Computed values

crystal & theory & remark & activation barrier from the adsorbed reactant [eV] \\
\hline
RhCl(PF₃)₂(ads) → Rh(PF₃)₂(ads) + Cl(ads) on the Rh(211) surface & optB88-vdW//rev-vdW-DF2 & the same calculation in rev-vdW-DF2 missed its lab check; a bond is so stretched that an adsorbate may be little more than its pieces; it probably has a faster way to split & 0.07 \\